| Compound | Space group | Method | Remark | E$_{form}$ [eV atom⁻¹] |
|---|---|---|---|---|
| BaAl$_2$B$_2$O$_7$ | R32, no. 155 | DFT (PBEsol) | - | -2.55 |
| In2AlGaN3As | Cm | OFR2 | doubtful: it includes the strain energy of another functional's geometry | -0.32 |
| alpha-ThSi2-type LaGe2 | I41/amd | r²SCAN+rVV10 | - | -0.77 |
| CuAl$_7$ | P4/mmm, no. 123 | hybrid DFT (HSE06) | - | -0.02 |
| Zr$_2$NiSb | Amm2, no. 38 | r²SCAN+rVV10 | - | -0.62 |
| InGaAlBSb$_4$ | I$\bar{4}$, no. 82 | DFT-LDA | doubtful: it includes the strain energy of another functional's geometry | 0.08 |
| Zn$_3$V$_2$O$_8$ | P$\bar{1}$, no. 2 | DFT (r2SCAN) | - | -2.13 |
| TiNbSiGe | Pmm2, no. 25 | DFT (PBEsol) | - | -0.45 |
| ordered Hf$_{0.75}$Ti$_{0.25}$N | Pmm2, no. 25 | hybrid DFT (HSE06) | doubtful: it includes the strain energy of another functional's geometry | -1.72 |
| Ti$_2$Rh$_4$Ni$_2$B | I4/mmm, no. 139 | DFT (r2SCAN) | - | -0.66 |
| Ba3Bi2 | P-3m1 | PBEsol+D3(BJ) | - | -0.95 |
| Mg$_2$RuGa$_3$ | R$\bar{3}$m, no. 166 | r²SCAN+D3(BJ)+SOC | - | -0.34 |
| TaMoIr$_2$ | Cmmm, no. 65 | DFT-LDA | - | -0.46 |
| ordered Zr$_{0.5}$Ti$_{0.5}$Co$_3$Al$_2$ | I4/mmm, no. 139 | DFT (PBEsol) | - | -0.50 |
| TiRhCu$_2$ | P4/mmm, no. 123 | PET-MAD-S 1.6 (machine-learned potential) | - | -0.35 |
| CdZn$_2$Te$_3$ | C222$_1$, no. 20 | DFT (PBEsol) | - | -0.39 |